When LaPdInO4 in I4mm is calculated with MACE-MPA-0 (machine-learned potential), the V/N is 13.7 Å^3/atom.
We ran PBE+D3(BJ) on SiCO4 in Cmmm, No. 65 and found that its minimum optical phonon frequency ω_min at the Γ point (imaginary modes negative) is -724.4 cm^-1.
When Cu2CN2 in I4/mmm, No. 139 (-0.75% isotropic strain within the (100) plane) is calculated with DFT-PBEsol, the unit-cell edge length c is 9.269 Å, the volumetric mass density is 4.692 g cm⁻³, the nearest-neighbor distance averaged over all atoms is 1.576 Å, the shortest N–neighbor distance in the first coordination shell is 1.241 Å, the first-shell N bond distance (max.) is 1.241 Å and the strain along the (100) plane normal is 0.955 %.
When AlB2As3 in P-6m2, No. 187 is calculated with PET-OMat-S (machine-learned potential) (remark: doubtful: it includes the strain energy of another functional's geometry), the enthalpy of formation is 0.27 eV atom⁻¹.
We ran DFT (r2SCAN) on MoN in P63/mmc, No. 194 and found that its density of electronic states g(E) within roughly 0.2 eV on either side of the Fermi level is 0.355 states/eV per atom.
We ran PET-MAD-S 1.6 (machine-learned potential) on InGaO3 in P63/mmc (+1.6% biaxial strain in the (0001) plane, other dimensions held) and found that its E(ε) − E(0) is 7.806 meV per atom and its half-trace of the in-plane stress tensor (compression negative) is 6.536 GPa.
We ran DFT-PBE on SnSiGe2 in P3m1, No. 156 (+1% isotropic strain within the (0001) plane) and found that its strain along the (0001) plane normal is -0.315 %.
When InGaAl2N4 in Pm (+2% biaxial strain in the (001) plane, other dimensions held) is calculated with DFT-PBE, the mh* (harmonic average over directions) is 0.510 m₀, the E(ε) − E(0) is 11.21 meV per atom and the half-trace of the in-plane stress tensor (compression negative) is 7.247 GPa.
When LaZn2GaAs in P4/nmm, No. 129 is calculated with WC, the enthalpy of formation is -0.51 eV atom⁻¹.
We ran revTPSS on cubic perovskite PbSnO3 (P = 5 GPa) and found that its Hill-averaged Poisson ratio is 0.286, its polycrystalline P-wave velocity is 5.820 km/s, its isotropic aggregate VS is 3.188 km/s and its Debye temperature from elastic constants is 447.8 K.
We ran MACE-MPA-0 (machine-learned potential) on Sc2InAlO6 in R3, No. 146 (P = 6 GPa) and found that its V/N is 11.0 Å^3/atom.
When MgTiH3 in Cmcm, No. 63 is calculated with DFT-PBEsol, the computed band gap Eg is 0.00 eV.